Simulation summary

1. Ta3Ir3RuAl (I4/mmm): GGA-PBEsol (remark: doubtful) mixing energy relative to Ta3Ru4Al and Ta3Ir4Al in the P4/mmm structure 25.52 meV atom⁻¹
2. AlRu3IrTa3 (#107): optB86b-vdW (remark: doubtful: it includes the strain energy of another functional's geometry) mixing energy relative to Ta3Ru4Al and Ta3Ir4Al in the P4/mmm structure 30.81 meV atom⁻¹